Simulation summary

Compound & Case & Theory & Remark & Bond length O-H [Å] & Shortest bond length O-Zn [Å] & Longest bond length O-Zn [Å] & Bond length O-Pt (to the adsorbate) [Å] & Hydrogen-bond length from H to its acceptor (donated to O) [Å] \\
\hline
am-InGaZnO4 with a surface OH concentration of 6.9 per nm² & surface O atom (bonded to H and 2 Zn, and to Pt of the adsorbate; donating an H bond to O; 0.1 Å below the adsorbate-free surface's top heavy atom) beside intact adsorbed Pt(MeCp)Me3, coverage 0.86 per nm² & r²SCAN+rVV10 & one small patch, and a learned potential made the glass; the surface is metastable, as it has a lower form; partly dissociated, with a bond stretched by over 18%; a bond of the surface opens & 0.99 & 1.97 & 2.02 & 2.24 & 1.85 \\